Computed values

PET-MAD-S 1.6+D3(BJ) (machine-learned potential) run on SrCaRuH6 [F-43m] finished: G_VRH = 40.68 GPa, Young's modulus (Voigt–Reuss–Hill average) = 98.93 GPa, frequency of the highest optical mode at Γ in the computed cell = 1807 1/cm, ΔE_mix vs. Fm-3m Sr2RuH6 and Fm-3m Ca2RuH6 = 13.00 meV/atom, VRH Poisson's ratio = 0.216, longitudinal acoustic velocity (polycrystalline average) = 5.340 km/s
MACE-MPA-0 (machine-learned potential) run on Nb2WMo [Cmm2] finished: G_VRH = 75.42 GPa, Young's modulus (Voigt–Reuss–Hill average) = 206.6 GPa, VRH Poisson's ratio = 0.369, longitudinal acoustic velocity (polycrystalline average) = 5.655 km/s, polycrystalline transverse sound velocity = 2.573 km/s, elastic-constant Debye temperature TD = 336.1 K
PET-MAD-S 1.6 (machine-learned potential) run on CsKLuInCl6 [R3] finished: G_VRH = 5.51 GPa, Young's modulus (Voigt–Reuss–Hill average) = 14.80 GPa, elastic stiffness coefficient c11 = 27.80 GPa, elastic stiffness coefficient c12 = 14.46 GPa, elastic stiffness coefficient c13 = 10.89 GPa, elastic stiffness coefficient c33 = 18.45 GPa
PET-OMat-S (machine-learned potential) run on KCuS [P-6m2] finished: G_VRH = 28.63 GPa, Young's modulus (Voigt–Reuss–Hill average) = 70.73 GPa, elastic stiffness coefficient c11 = 117.4 GPa, elastic stiffness coefficient c12 = 35.95 GPa, elastic stiffness coefficient c13 = 14.00 GPa, elastic stiffness coefficient c33 = 63.49 GPa
rVV10+SOC run on CsRbLi4As2 [Pmm2] finished: G_VRH = 11.51 GPa, Young's modulus (Voigt–Reuss–Hill average) = 28.94 GPa, VRH Poisson's ratio = 0.258, longitudinal acoustic velocity (polycrystalline average) = 3.349 km/s, polycrystalline transverse sound velocity = 1.914 km/s, elastic-constant Debye temperature TD = 213.3 K
PET-OMAD-S (machine-learned potential) run on cubic perovskite cesium magnesium chloride finished: G_VRH = 21.56 GPa, Young's modulus (Voigt–Reuss–Hill average) = 53.56 GPa, elastic stiffness coefficient c11 = 62.50 GPa, elastic stiffness coefficient c12 = 20.71 GPa, elastic stiffness coefficient c44 = 22.00 GPa, VRH Poisson's ratio = 0.242
MACE-MPA-0 (machine-learned potential) run on Ti3VRh2Pt2 [Fmmm] (remark: not the ground state) finished: G_VRH = 69.09 GPa, Young's modulus (Voigt–Reuss–Hill average) = 185.2 GPa, frequency of the highest optical mode at Γ in the computed cell = 275.5 1/cm, ΔE_mix vs. P4/mmm V2RhPt and P4/mmm Ti2RhPt = 14.87 meV/atom, VRH Poisson's ratio = 0.340, longitudinal acoustic velocity (polycrystalline average) = 5.106 km/s
PET-MAD-S 1.6 (machine-learned potential) run on In3PAsBi [Imm2] finished: G_VRH = 23.28 GPa, Young's modulus (Voigt–Reuss–Hill average) = 60.55 GPa, VRH Poisson's ratio = 0.301, longitudinal acoustic velocity (polycrystalline average) = 3.691 km/s, polycrystalline transverse sound velocity = 1.971 km/s, elastic-constant Debye temperature TD = 209.9 K